Computed values

Crystal  Symmetry  Case  Functional  Formation enthalpy [eV]
RuSr2H6  Fm-3m, no. 225  V_Ru^{×}, Ru-rich  r2SCAN meta-GGA  4.27
NaSr2SbTe  P4/nmm  neutral Te vacancy, Te-rich  r2SCAN+rVV10  4.60
Lu2CoS2O14Te2  P-1, no. 2  V_O^{×}, O-rich  r2SCAN+U  3.17
Al7Te10  R32, no. 155  V_Al^{×}, Al-rich  r2SCAN+rVV10  2.14
Pd6TaHf  P6_3/mmc, no. 194  V_Pd^{×}, Pd-rich  r2SCAN meta-GGA  2.30
ZnCdCa3As2S2  P2/m, no. 10  V_S^{×}, S-rich  r2SCAN+rVV10  5.39
MgSc4Al6O16  C2  neutral O vacancy, O-rich  r2SCAN meta-GGA  6.56
WTeO6  R-3, no. 148  V_O^{×}, O-rich  HSE06 hybrid DFT  1.59
ZrEuSi2O7  C2, no. 5  V_O^{×}, O-rich  r2SCAN meta-GGA  6.03
Ba2CaAs2  P21/c  neutral Ca vacancy, Ca-rich  r2SCAN+rVV10  4.23
Sr2Al3O6  I-43m  neutral Sr vacancy, Sr-rich  r2SCAN meta-GGA  2.72
Si15O8N14  Pc, no. 7  V_N^{×}, N-rich  r2SCAN meta-GGA  4.93